Simulation summary

Calculations on HfPS (space group Immm) with r2SCAN+rVV10 yield a compression modulus of 130 GPa. With r2SCAN meta-GGA, we obtain for Hf<sub>6</sub>CN<sub>2</sub> (space group P4<sub>2</sub>/mnm) a compression modulus of 198 GPa. Calculations on AgCu<sub>3</sub>In<sub>4</sub>Se<sub>8</sub> (silver copper indium selenide) (space group P1) with r2SCAN+rVV10 yield a compression modulus of 62 GPa. With r2SCAN meta-GGA, we obtain for Ti<sub>2</sub>V<sub>4</sub>O<sub>9</sub> (titanium vanadium oxide) (space group P-3c1) a compression modulus of 219 GPa. Calculations on KCrUO<sub>9</sub>N (space group P2<sub>1</sub>/c) with r2SCAN meta-GGA yield a compression modulus of 20 GPa. Calculations on ZnSb<sub>4</sub>N<sub>6</sub>H<sub>18</sub>S<sub>7</sub> (space group P-1) with r2SCAN+D4 yield a compression modulus of 19 GPa. With r2SCAN meta-GGA, we obtain for LaSc<sub>7</sub>In<sub>8</sub>Se<sub>16</sub> (lanthanum scandium indium selenide) (space group C2/m) a compression modulus of 39 GPa. With r2SCAN meta-GGA, we obtain for TlTb<sub>5</sub>Te<sub>4</sub> (thallium terbium telluride) (space group I4/m) a compression modulus of 63 GPa. Calculations on PtGa<sub>26</sub>As<sub>27</sub> (platinum gallium arsenide) (space group F-43m) with r2SCAN meta-GGA yield a compression modulus of 72 GPa. With r2SCAN meta-GGA, we obtain for Ir<sub>8</sub>As<sub>23</sub>S (space group Pm) a compression modulus of 141 GPa. Calculations on BiSc<sub>2</sub>I<sub>2</sub> (bismuth scandium iodide) (space group R-3m) with r2SCAN+D4 yield a compression modulus of 24 GPa. Calculations on Zr<sub>2</sub>CuSb<sub>3</sub> (zirconium copper antimonide) (space group P-4m2) with r2SCAN meta-GGA yield a compression modulus of 98 GPa.